Calculated properties

Sn2GeSe6 (C2/m)
functional: MACE-MPA-0+D3(BJ) (machine-learned potential)
volume: 24 Å³ per atom

cubic silver thioarsenate (P-43m, cubic), point defect As_S[0], 32-atom cell, from the pure elements
functional: DFT-r2SCAN
defect formation energy: 1.3 eV